When the gas-phase ion-pair formation e⁻ + SeH(NMe2) → SeH⁻ + NMe2⁺ + e⁻ is calculated with PBE0-D3(BJ)//ωB97X-D3(BJ) (remark: not checked against measurements; a ground state's spin is unsure; the ion is taken intact, though it has a lower isomer), the thermochemical threshold E_th(0 K) is 8.55 eV.